| Formula | Symmetry | Case | Functional | Work function [eV] | measured |
|---|---|---|---|---|---|
| Th2Hg | I4/mcm, no. 140 | (112) slab | DFT (r2SCAN) | 3.46 | - |
| Pd3Zn | I4/mmm | (112) surface | DFT (r2SCAN) | 4.92 | - |
| Sr2Pd2Sb | C2/c, no. 15 | (11-2) slab | DFT (r2SCAN) | 3.10 | - |
| Sc4AsSe3 | Pmmm, no. 47 | (102) slab | r2SCAN+rVV10 | 3.19 | - |
| DyHf4N6 | Cmcm | (130) surface | DFT (r2SCAN) | 2.01 | - |
| B20 NiSi | P2_13, no. 198 | (201) slab, ISPIN = 1 | DFT (r2SCAN) | 4.75 | NiSi (Pnma): work function = 4.84 eV |
| Co5Al4Si | P4/mmm | (001) surface | DFT (r2SCAN) | 4.71 | - |
| Nb14S5 | Pnma | (100) surface | DFT-PBEsol | 4.28 | - |